DFT results

formula  space group  case  method  remark  result
tetragonal (P42/nmc) Hf<sub>0.5</sub>Zr<sub>0.5</sub>O<sub>2</sub>:Al,H with Al at a cation-site fraction of 6.25% and H at an anion-site fraction of 3.12%  -  zero stress, one Hf<sub>15</sub>Zr<sub>15</sub>Al<sub>2</sub>O<sub>62</sub>H<sub>2</sub> special quasirandom structure (SQS)  r2SCAN+rVV10  the tetragonal cell is distorted, and is tetragonal only on average  density 7.969 g/cc
InP (indium monophosphide)  -  Mg<sub>In</sub>–V<sub>P</sub>, charge 0, atom: Mg with 3 P at 2.45 to 2.46 Å, part of the defect  r²SCAN  the vacancy's electrons may be shared out unevenly  ground-state Bader charge of Mg 1.51 e
reaction Al(C2H5)2(EtCp)* → Al(C2H5)2* + (EtCp)* on Al-terminated NiAl(100)  -  -  harmonic transition-state theory on rev-vdW-DF2  this method missed its lab check on barriers  log10 of the reverse rate coefficient in s⁻¹ per surface site at 300 °C, for unit coverages of the reacting species 0.5; base-10 logarithm of the reactive sticking coefficient at 300 °C 0.0
NH adsorbed on Rh(100)  -  supercell area of 1.16 nm²  rev-vdW-DF2  the surface itself rearranges; lies above a mixture of thinner and denser layers in rev-vdW-DF2  E<sub>form</sub> per adsorbate (mean, 10.3 nm⁻², reference states NH<sub>3</sub>(g), H<sub>2</sub>(g)) 0.25 eV
pristine (111) facet of Al  -  ordered monolayer of the alkyne C8H6 (R-C≡CH → RCC* + ½ H2, R = phenyl), molecular coverage 4.84 nm⁻², 2 per periodic cell  r2SCAN+rVV10 on rev-vdW-DF2 geometries  this kind of calculation missed its lab check; such changes were mostly too negative; a thicker slab binds a little more weakly  ΔWF upon coating -1.17 eV
amorphous oxide with a metal composition of In:Ga:Zn = 1:1:4  -  O atom (bonded to 1 In and 2 Ga; to 1 In, 1 Ga and 1 Zn without the defect; 3.71 Å from the defect) at interstitial H (charge -1; as a hydroxyl; nearest metals Ga at 2.4 Å, Ga at 2.6 Å, Ga at 2.6 Å, Zn at 2.7 Å and Zn at 2.8 Å)  r²SCAN  such values missed their lab check; a learned potential made the glass; it may ionize in a larger cell; metals trap two of the electrons, and in HSE06 such forms are almost never as stable as charge +1; includes a lasting rearrangement of the glass  ¹⁷O quadrupole coupling C_Q (eQV_zz/h) -3.71 MHz; asymmetry parameter η of the electric field gradient tensor 0.77
amorphous GaZnO_x (Ga/Zn = 2/1)  -  Ga atom (neighbours O at 1.83, 1.85, 1.87 and 1.87 Å; nearest metal Ga at 2.88 Å), no defects, quench #4  r2SCAN ΔSCF  not checked against measurements; a learned potential made the glass  Ga 2p core-level shift (CLS) from the mean Ga binding energy in the pristine film 0.30 eV
TiN(111) capped by a complete O layer occupying the sites the next N layer would take, one O in three bearing H  -  band of the antisymmetric C-H stretch of CH3 bonded to Si (6 modes per cell) at the reacting site after the step O-H* + SiMe3(NMe2) → O-SiMe3* + HNMe2, 0.9 nm² surface cell  GGA-PBEsol  not checked against measurements; an idealized termination; the product may have lower forms  per-cell infrared absorption intensity for light polarized normal to the surface 2.4 km/mol
Pt interstitial in hydrogenated amorphous silicon carbonitride (a-SiCN:H, 39 at.% H)  -  energetically preferred site of each cell, arithmetic mean over cells  r²SCAN  not checked against measurements; the glass is a bond-switching model  (2+/0) defect level above the top of the valence band 0.42 eV; (0/-) defect level above the top of the valence band 3.05 eV
Au  Fm-3m  B migration by the interstitial mechanism  r2SCAN+rVV10 on rescaled r2SCAN geometries  the same calculation in r2SCAN missed its lab check on diffusivities  migration barrier for 3D diffusion without ZPE correction 0.65 eV; migration energy E<sub>m</sub> for three-dimensional diffusion including r2SCAN ZPE 0.64 eV
alpha-cristobalite SiO<sub>2</sub> (101) surface carrying 4.9 × 10¹⁴ single silanols/cm²  -  band of the O-H stretch of hydrogen-bonded OH bonded to Hf and Si (one mode per cell) at the reacting site after the step O-SiMe3* + HfCl4 → O-HfCl3* + SiMe3Cl (earlier: SiMe3(NMe2) binds at O-H and loses NMe2 as HNMe2), 1.6 nm² surface cell  r2SCAN+rVV10  such values missed their lab check in r2SCAN+rVV10; the product may have lower forms; rough for a hydrogen-bonded group  anharmonic wavenumber estimated from a Morse potential 3325 cm^-1
splitting of Al(CH<sub>3</sub>)<sub>3</sub>* into Al(CH<sub>3</sub>)<sub>2</sub>* and CH<sub>3</sub>* on the (0001) face of ruthenium with preadsorbed oxygen at 9.8 × 10¹⁴ cm⁻²  -  supercell area of 1.02 nm²  RPBE//rev-vdW-DF2  an adsorbed state may be short-lived; no saddle, as the path falls straight to the products; the reactant is unbound in this method, so this means little; the top lies below the separated reactants or products  energy barrier of the proposed pathway from the adsorbed reactant -0.48 eV
AlN (aluminium nitride)  -  Si<sub>Al</sub>–V<sub>Al</sub>, 0 charge state, S = 1, near-C1 symmetry  DD-PBE0 on HSE06 geometries  -  N↑ − N↓ summed over all Al atoms 0.02 electrons; N↑ − N↓ summed over all N atoms 1.99 electrons; N↑ − N↓ summed over all Si atoms 0.00 electrons
SiH<sub>2</sub>Br(ads) → SiH<sub>2</sub>(ads) + Br(ads) on HfSi(210) (Si termination, b < c < a setting)  -  -  r2SCAN+rVV10//rev-vdW-DF2  the same calculation in rev-vdW-DF2 missed its lab check  E<sub>a</sub> from the adsorbed reactant 0.33 eV
amorphous Si<sub>3</sub>N<sub>4</sub> surface terminated with 4.3 NH<sub>2</sub> and 4.3 NH per nm²  -  etch step (*N)SiF3 + HF(g) + HF(g) → *NH + HF(g) + SiF4(g) (HF breaking the last Si-N back bond, with a second HF as the proton's relay; once the site has reacted with 2 HF), at the silicon atom originally bound to fluorine at 1.57, 1.58 and 1.59 Å and to nitrogen at 1.68 Å, with the 1.68 Å bond being cleaved, 1.16 nm² slab model  HSE06-D3(BJ)//r2SCAN+rVV10  r2SCAN+rVV10 missed its lab check on barriers; a barrierless path may exist; a better way to the gas may need less; a higher saddle may lie on the way; a proton is already shared or passed in the adsorbed state; its edge-sharing tetrahedra may be unusually reactive; one patch of a glass that a learned potential made; one site of one small amorphous model; the reference surface relaxed to a lower form; the saddle covers only a later part of the step; the surface is metastable, as it has a lower form  overall energy barrier (largest increase from any state to a subsequent one, including desorption) 1.28 eV
amorphous HfO2 on monolayer WSe2  -  Se atom (bonded to 1 O at 1.72 Å and 3 W at 2.49 to 2.54 Å; 1.7 Å from the defect's centre; 1.4 Å into the monolayer WSe2 from the interface) at an O dangling bond (backed by one Hf) (charge +1; 0.3 Å into the amorphous HfO2 from the interface) in a stack  HSE06 ΔSCF on HSE06+D3(BJ) geometries  atoms' shifts narrowly missed their lab check; one small model of the interface; includes a wider rearrangement of the stack; atoms move off their sites  E<sub>B</sub>(Se 3d, with defect) − E<sub>B</sub>(Se 3d, same atom without defect) 2.22 eV
ordered Hf<sub>0.5</sub>Zr<sub>0.5</sub>O<sub>2</sub>  Pc, No. 7  S<sub>O</sub>, polar orthorhombic phase, Hf and Zr in alternate (001) planes, charge +3, spin 1/2, on the O site with 2 Hf and 1 Zr at a mean 2.11 Å, about C1 symmetry, nucleus: Zr with 7 O at 1.97 to 2.37 Å, 4.38 Å from the atom with the most spin  r2SCAN on HSE06 geometries  this charge is never the stable one; the isotropic part lacks core polarization; in a test radical the isotropic part was over 25% off the all-electron value  b(⁹¹Zr) (axial hf coupling, A∥ = a + 2b) -4.93 MHz
fluorite calcium difluoride  -  Y<sub>Ca</sub>–V<sub>Ca</sub>, most stable geometry for each charge state  HSE06  not checked against measurements  hydrostatic strain-induced shift in formation energy for charge state q = -1 at ΔV/V = -1.5%, with E<sub>F</sub> at the valence band maximum 82 meV; hydrostatic strain-induced shift in formation energy for charge state q = -1 at ΔV/V = +1.5%, with E<sub>F</sub> at the valence band maximum -88 meV; ΔE<sub>f</sub> at -2% biaxial strain in the (001) plane, lowest-energy defect orientation, q = -1, E<sub>F</sub> = E<sub>VBM</sub> 70 meV; ΔE<sub>f</sub> at +2% biaxial strain in the (001) plane, lowest-energy defect orientation, q = -1, E<sub>F</sub> = E<sub>VBM</sub> -327 meV; change in defect formation energy at -1% strain under uniaxial stress along [110] for charge state -1, most favorable orientation, Fermi level at the VBM 10 meV; change in defect formation energy at +1% strain under uniaxial stress along [110] for charge state -1, most favorable orientation, Fermi level at the VBM -44 meV
the reaction CH3OH* → CH3* + OH* on Mo(321) precovered with 1.2 PhEt per nm²  -  1.67 nm² cell, PhEt: ethylbenzene  rev-vdW-DF2  this method missed its lab check on clean surfaces' barriers; any barrier to entering the layer is left out  saddle-point energy with respect to the gaseous reactant -0.14 eV
hydroxylated monoclinic HfO2(-111), with 2.3 terminal OH and 2.3 bridging OH per nm², after 4.6 exchanges per nm² of OH for Cl  -  one impact of a neutral 25 eV Ar atom, incident along the normal, on a line that passes 0.71 Å from Cl 1.5 Å above the top and 0.86 Å from Hf 0.8 Å below the top, slab at 0 K, at the moment of the greatest force on the projectile  RPBE on r2SCAN geometries  not checked against measurements; one trajectory, not a mean  potential energy with respect to the substrate at rest and the projectile at infinite separation 10.30 eV
amorphous InGaO_x (In/Ga = 1/5)  -  Ga atom (with a share of the trapped electrons; neighbours O at 1.91, 1.92, 1.99 and 2.01 Å; nearest metal Ga at 2.80 Å; 1.83 Å from the defect) at an O vacancy holding one H (charge -1; as H on metal; the missing O was bonded to 4 Ga; nearest metals Ga at 1.4 Å, Ga at 1.8 Å, Ga at 2.3 Å, Ga at 2.5 Å and Ga at 3.3 Å)  r2SCAN ΔSCF  not checked against measurements; a learned potential made the glass; it may ionize in a larger cell; metals trap two of the electrons, and in HSE06 such forms are almost never as stable as charge +1; without the cell's charged background, about 0.2 eV higher per unit of positive charge  Ga 2p core-level shift (CLS) from the mean Ga binding energy in the pristine film -0.87 eV
surface reaction CH<sub>2</sub>NH<sub>2</sub>_ads → CH<sub>2</sub>_ads + NH<sub>2</sub>_ads over Pt(111)  -  -  rev-vdW-DF2  this method missed its lab check  E<sub>a</sub> from the adsorbed reactant 1.94 eV
chlorinated α-Al2O3(0001), with 5.1 terminal Cl and 5.1 bridging OH per nm²  -  reaction O-H* + HfCl4 → O-HfCl3* + HCl (first ligand exchange), 1.37 nm² cell  transition-state theory on HSE06-D3(BJ)//r2SCAN+rVV10  r2SCAN+rVV10 missed its lab check on barriers  decadic logarithm of the unimolecular rate constant (s⁻¹) for reaction of the adsorbed complex at 300 °C -3.5; decadic logarithm of the unimolecular rate constant (s⁻¹) for reaction of the adsorbed complex at 400 °C -1.2
interstitial F at the coincidence interface of tetragonal MoSi2(110) with two sheets of graphene  -  solute density one per 0.71 nm², 4:13 coincidence cell, 13.9° rotation, graphene strained by 2.1% and 1.8%  RPBE+D4  not checked against measurements; an idealized interface, with no sites tried inside the graphene  E<sub>seg</sub>,min (bulk interstitial reference in MoSi<sub>2</sub>, negative = bound) -5.96 eV